Simulation summary

At the r2SCAN+rVV10 level, a rearranged form of bare C54-TiSi2(001), after adsorbing 7.7 N per nm² (1.57 nm² cell) (remark: a rebuilt layer, which a real surface needn't reach; from a provisional projection) shows a bond-averaged ICOHP before surface treatment for the surviving backbonds to Si and Ti of a surface Ti atom to which the treatment attaches 1 N of -1.73 eV and a mean ICOHP of the unbroken Ti–Si and Ti–Ti backbonds after surface modification (surface Ti bound to 1 of the added N atoms) of -1.57 eV.